Simulation summary

[r2SCAN-D4/SMD//B3LYP-D4 with 12 explicit outer waters] aqueous-phase deprotonation [Bi(NO3)(H2O)7]²⁺ → [Bi(NO3)(OH)(H2O)5]⁺ + H⁺ + H2O, ligand, in any protonation state: nitrate (remark: the same calculation in ωB97M-V/SMD missed its lab check; the method's mean absolute error on like measurements is 2.6 log units; a species often fell apart among outer waters; a species may have a lower form): acid ionization constant (pK_a) at 25 °C = 2.7